DFT results

Compound; System; Method; Remark; Result
As monovacancy near the interface of HfO2-capped, In-terminated InAs(001); 8.1 Å into the InAs from interface 1, the upper cation-terminated (001) face of InAs against HfO2, at a site bonded to 4 In; TASK; "one site in one model; a metastable level in HSE06; the same calculation in HSE06 missed its lab check"; "Fermi level position above the InAs VBM where the stable charge state changes between +3 and +2 0.06 eV; Fermi level position above the InAs VBM where the stable charge state changes between 0 and -1 0.36 eV"
theta-alumina; nearest-neighbor Mg_{Al}–Mg_{Al} pair, charge +1, spin 3/2, on the Al site with 4 O at a mean 1.77 Å and the Al site with 6 O at a mean 1.93 Å, about C1 symmetry, nucleus: O with 3 Al at 1.78 to 1.96 Å, 4.84 Å from the atom with the most spin; HSE06; -; "oxygen-17 hyperfine interaction tensor eigenvalue closest to zero -1.30 MHz; ¹⁷O principal hyperfine coupling constant (middle by magnitude) -1.38 MHz; principal component of A(¹⁷O) with the largest absolute value -42.0 MHz; core-polarization contribution to the ¹⁷O isotropic hyperfine coupling constant 11.3 MHz"